Computed values

Task: estimate the r2SCAN+rVV10 result for monoclinic PtSe2O8 [C2/m, #12] (using the PtS2O8 cell parameters).
Answer: G_VRH 17.66 GPa, E_VRH 46.61 GPa and ν_VRH 0.320

Q: What does MACE-MPA-0 (machine-learned potential) give for Mg2TiPb [P4/mmm] (on the lattice of Mg2TiHg)?
A: The G_VRH is 41.75 GPa, the E_VRH is 105.1 GPa, the elastic stiffness c11 is 110.8 GPa, the elastic stiffness c12 is 60.14 GPa, the elastic stiffness c13 is 51.44 GPa and the elastic stiffness c33 is 107.1 GPa.